Calculated properties

| formula | symmetry | method | remark | energy of mixing from Ti3Co3GeSi2 and Ti3Ni3GeSi2 in the P-6 structure [meV/atom] |
|---|---|---|---|---|
| Ni₂CoTi₃GeSi₂ | No. 6 | DFT (r2SCAN) | doubtful: it includes the strain energy of another functional's geometry | 4.383 |